DFT results

junction between Zn0.3125Cd0.6875Se and Hg0.5625Cd0.4375S0.4375Se0.5625, (001) orientation, at the in-plane lattice constant of InP by HSE06 + SOC => conduction-band offset (Hg0.5625Cd0.4375S0.4375Se0.5625 minus Zn0.3125Cd0.6875Se) -0.791 eV, valence-band offset (Zn0.3125Cd0.6875Se minus Hg0.5625Cd0.4375S0.4375Se0.5625) -0.149 eV, calculated bandgap of Zn0.3125Cd0.6875Se 1.56 eV, calculated bandgap of Hg0.5625Cd0.4375S0.4375Se0.5625 0.616 eV
AlF3(10-14) on a trigonal SiO2(01-11) substrate by r2SCAN+rVV10 => interface separation energy 1.14 J/m², d_min (film–substrate) 1.60 Å, interface dipole barrier 1.61 eV